Calculated properties

Task: estimate the r2SCAN+D3(BJ) result for a neutral Cl self-interstitial in Cl2 Cs2 F4 Rh1 (space group I4/mmm, No. 139) (vs. pure elements, 36 atoms/cell).
Answer: formation energy E_f 1.17 eV

Q: What does r²SCAN give for Ca2 Sr1 Te3(001) surface (space group Immm, No. 71) (20.4 Å thick film)?
A: The conduction band minimum below the vacuum level is 2.96 eV.

Q: What does TM give for C4 Hf1 Nb2 Ta1(11-20) surface (space group R3m, No. 160) (7.9 Å thick film)?
A: The electronic density of states near the Fermi level (within about 0.2 eV) is 0.353 states/eV per atom.

Q: What does r2SCAN+rVV10 give for a neutral Se-on-Ni antisite in Mn1 Ni1 Se2 (space group P-3m1, No. 164) (vs. pure elements, 36 atoms/cell) (remark: doubtful: it includes the strain energy of another functional's geometry)?
A: The formation energy E_f is 2.29 eV.